Simulation summary

According to r2SCAN meta-GGA, Ar bound to the Al vacancy in ScAl (Pm-3m) (Ar with 8 Sc and 1 Al neighbors) has a d$_{min}$(Ar-Sc) of 2.65 Å, a d$_{min}$(Ar-Al) of 2.94 Å and an Ar–vacancy distance (vacancy on the nearest ideal Al site) of 0.73 Å.